α-quartz silica (space group P3₂21, trigonal), C–P complex (C_O–P_Si), charge +1, spin 1, about C1 symmetry, nucleus: O with 1 P at 1.53 Å and 1 Si at 1.68 Å, 2.66 Å from the atom with the most spin; HSE06; ¹⁷O A-tensor eigenvalue of smallest magnitude: -4.29 MHz; principal component of A(¹⁷O) with the second-largest magnitude: -5.91 MHz; largest-magnitude principal value of the ¹⁷O hyperfine tensor: -17.3 MHz; core spin-polarisation contribution to A_iso(¹⁷O): 3.67 MHz
amorphous-phase InGaZnO₄, O atom (bonded to 1 In, 2 Ga and 1 Zn; 3.20 Å from the defect) at an O vacancy holding one H (charge -1; as H on metal; the missing O was bonded to 1 In, 1 Ga and 2 Zn; nearest metals Zn at 1.9 Å, Zn at 2.1 Å, In at 2.7 Å, Ga at 2.7 Å and Zn at 3.1 Å); HSE06 on r²SCAN geometries (remark: such values missed their lab check; a learned potential made the glass; metals trap two of the electrons, and in HSE06 such forms are almost never as stable as charge +1); ¹⁷O NMR quadrupolar coupling parameter C_Q: -3.22 MHz
non-crystalline Si₃N₄ with 4.3 surface NH₂ and 4.3 surface NH per square nanometer, reaction [C7H5O2]* + MoCl5 → Cl* + [C7H5O2]MoCl4 at a full inhibitor layer of benzoic acid (bound by PhCOOH + NH2* → C7H5O2* + NH3; 4.3 per nm²), less one molecule per cell,, 1.16 nm² surface unit cell, gas-phase pressure of 10 Pa; transition-state theory on rev-vdW-DF2//r²SCAN+rVV10 (remark: not checked against measurements; its edge-sharing tetrahedra may be unusually reactive; one patch of a glass that a learned potential made; the slab has a lower form; with estimated vibrations); log10 of net reaction events per site per second at 250 °C, disregarding competing reactions: -17.5; log10 of net reaction events per site per second at 400 °C, disregarding competing reactions: -14.1; log10 of net reaction events per site per second at 550 °C, disregarding competing reactions: -11.8
bare ruthenium(0001), reaction [C4H10O3P]H* + HfI4 → [C4H10O3P]HfI3* + HI at a full inhibitor layer of butylphosphonic acid (bound by BuPO3H2 → PC4H10O3* + ½ H2; 5.7 per nm²), cell footprint 1.57 nm²; rev-vdW-DF2//r²SCAN+rVV10 (remark: not checked against measurements; from a constrained structure, not a true saddle; the reference layer relaxed to a lower form); saddle-point energy relative to the isolated reactants: 3.62 eV; activation energy from the adsorbed state: 4.12 eV
H at the grain boundary of a Σ7 (321)[-111] symmetric tilt bicrystal of bcc Mo, boundary loaded with 1.08 solute atoms per nm²; r²SCAN (remark: this method missed its lab check); segregation energy at the most favorable segregation site, referenced to the lowest-energy bulk Mo site (negative means segregation is favorable): -0.81 eV
hydroxyl-terminated monoclinic HfO₂(-111) with 2.3 terminal and 2.3 bridged OH per nm², band of the bend of OH bonded to two Hf (the 3rd highest in wavenumber of 4 such; one mode per cell) at the reacting site after the step O-H* + SiMe3(NMe2) → O-SiMe3* + HNMe2, cell covering 1.3 square nanometres; r²SCAN+rVV10 (remark: such values missed their lab check in r2SCAN+rVV10; the product may have lower forms); wave number (harmonic): 814 1/cm; vibrational wavenumber in the harmonic approximation with hydrogen exchanged for deuterium: 613 1/cm
reaction ScCp2* → Sc(Cp)* + (Cp)* on Al/Sc-terminated Al3Sc(111); harmonic transition-state theory on RPBE//rev-vdW-DF2; log10(k1/s⁻¹), forward step, T = 200 °C: 8.2; log10(k1/s⁻¹), forward step, T = 300 °C: 9.0; log10(k1/s⁻¹), forward step, T = 400 °C: 9.6; log10 of the reverse rate coefficient in s⁻¹ per surface site at 300 °C, for unit coverages of the reacting species: 6.4
Al at the Σ5 (210)[001] symmetric tilt grain boundary in fcc Ir, 1.21 solute atoms per nm²; GGA-PBEsol (remark: the same calculation in r2SCAN missed its lab check); segregation energy at the most favorable segregation site, referenced to the lowest-energy bulk Ir site (negative means segregation is favorable): -0.46 eV
Si(001)-(2×1):H surface with SB steps of the rebonded type, bare only at the reaction site, reaction SiH2(g) → SiH2* (addition to dangling bonds; the Si atom bridges the two sites) at the two atoms of the upper terrace's last dimer (bare Si and bare Si), cell cross-section 4.73 nm² parallel to the surface; r²SCAN+rVV10 (remark: not checked against measurements; a structure isn't fully relaxed); ΔE_rxn from the separated reactants to the product: -3.82 eV
an antiparallel bilayer of SnS2 in AbC AcB stacking, at -4% biaxial strain, sites lettered from the bottom, anions in capitals; rev-vdW-DF2 with spin-orbit coupling (remark: not checked against measurements); computed electronic band gap: 1.20 eV